DFT results

- orthorhombic Co2Ga4Mn (No. 71): DFT-r2SCAN formation energy from the elements -0.1 eV/atom
- orthorhombic InSr (No. 43): r2SCAN+rVV10 elongation of the Wulff shape 1.15, degree of flatness of the equilibrium particle shape 1.18, fractional area of the dominant set of symmetry-equivalent faces on the Wulff polyhedron 41 %, area-weighted mean surface energy from the Wulff construction 0.655 J/m², formation energy E_f of 5 nm NPs -0.380 eV/atom, Wulff crystal sphericity 0.90
- B-type Lu2O3, Al interstitial: r2SCAN, against HSE06's band edges depth of the deepest CTL from the closest band edge 1.45 eV
- orthorhombic FNbO4Zr (No. 17): HSEsol magnetic moment 0.0 μB/atom
- rhombohedral Al2C3Hf5 (No. 166): DFT-r2SCAN atomic volume 16 Å³ per atom
- Zr3Ru4In (R-3m), (12-38) surface: DFT-r2SCAN surface energy γ 2.4 J/m²
- GdNiGe (Pnma): DFT-r2SCAN atomic volume 18 Å³ per atom
- PrCd2Sn (P4/mmm): r2SCAN+rVV10 formation energy from the elements -0.5 eV/atom
- tetragonal As4BeSi2Zn (No. 82), Si-on-As antisite defect: the study of a defect (r2SCAN, against HSE06's band edges) defect formation energy (DFE) with EF at the center of the band gap, under defect-favoring growth conditions 0.71 eV, ΔHf of the defect at EF = E_VBM + Eg/2 on its energetically preferred site, in its most favorable growth limit 0.71 eV
- orthorhombic MgS2Zn (010) surface (No. 33): the study of adsorption in HSE06 (starting from r2SCAN+rVV10's structures) ΔE_O* (HSE06) 1.87 eV, ΔE_S* (HSE06) 0.85 eV, difference in adsorption energies (O minus S) at the HSE06 level 1.02 eV
- orthorhombic BaIn4Te7 (No. 31): the study of doping limits (r2SCAN+rVV10, against HSE06's band edges) n-type doping limit below the CBM 0.445 eV
- BiCd2O2(AsO4) (Cmc21), no spin: DFT-r2SCAN formation energy from the elements -1.4 eV/atom
- Th3Si2 (P4/mbm), (211) surface: DFT-r2SCAN workfunction 3.2 eV
- SrCa3Ti4O12 (Pm): DFT-HSE06 calculated Eg 3.9 eV
- monoclinic AgGeP3Si (021) surface (No. 9): DFT-r2SCAN surface energy γ 0.7 J/m²
- In(TeO3)F (P21/m), (001) surface: DFT-r2SCAN surface energy γ 0.6 J/m²